Simulation summary

4H-CSi, complex of a fluorine-on-carbon substitution and a boron-on-silicon substitution (F_C–B_Si), 4H polytype, charge +2, Cs symmetry, local vibrational mode: the highest of 2, mostly of atoms other than the defect's B and F, in a phonon gap
functional: HSE06 at r2SCAN's lattice
remark: its lab check passed, but had no case like this
harmonic wavenumber: 704 cm⁻¹

cubic AsGa, tin-on-gallium substitution (Sn_Ga), defect charge +1, concentration 1e20 cm⁻³, carrier-phonon scattering not included
functional: HSE06 (partly with r2SCAN force constants) + T-matrix and Boltzmann transport
remark: the same calculation in r2SCAN missed its lab check on dopants that give free carriers; the defect's scattering is probably a little low
κL (300 K, boundary MFP 20 nm): 6.65 W/m-K
κL (300 K, boundary MFP 100 nm): 14.4 W/m-K
κL (300 K, boundary MFP 1000 nm): 26.6 W/m-K

monolayer of MoS2, then modified (added O: 5.7 per nm²), recoil ejection of MoO6S from the surface, 1.40 nm² cell, 0 K, one simulation of a 2.389 eV kick along the outward normal to the whole MoO6S unit, which is anchored by 1 Mo-O bond and whose Mo sits 2.66 Å below the top atom
functional: r2SCAN molecular dynamics
remark: may be off, as the trajectory didn't conserve energy well
MoO6S kinetic energy perpendicular to the surface at 38.04 fs: 1.62 eV
MoO6S kinetic energy perpendicular to the surface at 92.04 fs: 0.68 eV
MoO6S kinetic energy perpendicular to the surface at 170.04 fs: 0.38 eV

OH-terminated m-HfO2(-111) (terminal OH: 2.3 nm⁻², bridging OH: 2.3 nm⁻²), O atom (bonded to C and Hf, and to Hf of the surface; one of 2 alike) of intact adsorbed Hf(OMe)4, adsorbed at an areal density of 0.76/nm²
functional: HSE06 ΔSCF on r2SCAN+rVV10 geometries
remark: its lab check passed, but had no case like this; a bond of the surface opens
O 1s BE (vs. E_vac of the adsorbate-free surface, one-point calibration to experiment): 536.50 eV
oxygen 1s core-electron binding energy shift (ΔCEBE) from the same level in the substrate: 1.30 eV